DFT results

Formula	System	Functional	Remark	Core-electron binding energy shift ΔCEBE of O 1s from the O mean in the defect-free film [eV]
amorphous InGaZnO4	O atom (neighbours Ga at 2.05 Å (which has 6 O), Zn at 2.05 Å (5 O), Ga at 2.09 Å (4 O), In at 2.15 Å (5 O); 2.85 Å from the defect) at an O vacancy (charge 0; the missing O was bonded to 2 Ga and 1 Zn; nearest metals Ga at 1.6 Å, Zn at 1.6 Å, Ga at 1.7 Å, Zn at 3.1 Å and In at 3.3 Å)	HSE06 ΔSCF on r²SCAN geometries	not checked against measurements; a learned potential made the glass	-0.21